DFT results

r2SCAN+rVV10 gives the V_Mn^{×} defect in MnO (R-3m) (28-atom cell, Mn-rich) a formation energy of 1.9 eV.
r2SCAN+rVV10 gives the (110) surface of Ta2W (P4/mmm) (4.6 Å film) a density of states within about 0.2 eV of the Fermi level of 1.056 states/eV per atom.